DFT results

Formula; Symmetry; System; Theory; Remark; Result
BaAlSi; P-6m2; (11-20) surface, 6.4 Å film; r²SCAN; doubtful; DOS near EF (about ±0.2 eV) 0.395 states/eV per atom
TaWO4; No. 65; (1 0 0)-oriented surface, 10.5 Å film; GGA-PBE; -; DOS near EF (about ±0.2 eV) 0.441 states/eV per atom
BaRhAgAs2; No. 119; (1 0 0)-oriented surface, 6.7 Å film; GGA-PBE; -; DOS near EF (about ±0.2 eV) 0.459 states/eV per atom
TiSnS4; No. 10; 2D slab, 2 layers; LDA; doubtful; DOS near EF (about ±0.2 eV) 0.178 states/eV per atom
TiNbC2; No. 166; -; LDA; -; "DOS near EF (about ±0.2 eV) 0.321 states/eV per atom; avg. Fermi velocity vF 6.045 10⁵ m/s"
rock-salt yttrium monoselenide; -; (0 0 1)-oriented surface, 14.2 Å film; GGA-PBE; -; DOS near EF (about ±0.2 eV) 0.436 states/eV per atom
TaN; P63/mmc; (10-10) surface, 7.5 Å film; GGA-PBEsol; -; DOS near EF (about ±0.2 eV) 0.471 states/eV per atom
molybdenum mononitride; No. 194; (10-10)-oriented surface, 12.3 Å film; GGA-PBEsol; -; DOS near EF (about ±0.2 eV) 0.541 states/eV per atom
HfPtSi2; No. 26; (0 1 0)-oriented surface, 20.4 Å film; LDA; -; DOS near EF (about ±0.2 eV) 0.565 states/eV per atom
L12 Ni3Fe; -; (1 1 1)-oriented surface, 4.1 Å film; GGA-PBE; doubtful; DOS near EF (about ±0.2 eV) 1.196 states/eV per atom
FeB-type titanium monosilicide; No. 62; (0 0 1)-oriented surface, 7.4 Å film; GGA-PBEsol; -; DOS near EF (about ±0.2 eV) 1.034 states/eV per atom
LiBC5; Amm2; (010) surface, 3.8 Å film; RPBE; -; DOS near EF (about ±0.2 eV) 0.175 states/eV per atom